We ran ωB97X-D3(BJ) on the reactant complex of the gas-phase abstraction Cu(iPr-amd) + NH2 → Cu(CH3CH(CH3)NC(CH3)NC(CH3)CH3) + NH3 (doublet; iPr-amd: N,N'-diisopropylacetamidinate) and found that its net spin population on the first reactant fragment is 0.71.
We ran ωB97X-D3(BJ) on the reactant complex of the gas-phase silylation CoCl2 + Si2H6 → Co(SiH3)Cl + SiH3Cl (quartet) and found that its net spin population on the first reactant fragment is 2.88.